DFT results

formula & symmetry & method & ΔH$_f$ [eV atom⁻¹] \\
\hline
SrZnInGa$_2$ & Imm2 & r2SCAN meta-GGA & -0.43 \\
Nd$_3$Cu$_4$Ge$_4$ & Immm & r2SCAN meta-GGA & -0.66 \\
Mn$_2$Zn$_6$Ge & C2/m & r2SCAN meta-GGA & -0.04 \\
TlInBrCl & R3m & r²SCAN+rVV10 & -0.91 \\
Nb$_2$Zn$_3$Ga$_3$ & Pmmm & r2SCAN meta-GGA & -0.29 \\
BaInAs & P4/nmm & r²SCAN+rVV10 & -0.88 \\
NaTaSiO5 & C2/c & r2SCAN meta-GGA & -2.96 \\
Pr2Pd2In & P4/mbm & r2SCAN meta-GGA & -0.85 \\